Calculated properties

Formula; System; Theory; Remark; Core-level C 1s binding-energy shift (relative to C bonded to 3 H and Si in gaseous Se(SiMe3)2) [eV]
OH-terminated α-cristobalite SiO₂(101) bearing 4.9 single Si–OH groups per square nanometer; "C atom (in C5H14OSbSeSi; bonded to 3 H and Si; one of 3 alike) of the adsorbed product of the step O-Sb(OEt)2* + Se(SiMe3)2 → O-Sb(OEt)(Se(SiMe3))* + SiMe3(OEt) (earlier: Sb(OEt)3 binds at O-H and loses OEt as EtOH), coverage 0.61 per nm²"; HSE06 ΔSCF on r2SCAN+rVV10 geometries; "not checked against measurements; the product may have lower forms; less sure, as electrons probably drifted into a level that the hole pulls down"; 0.04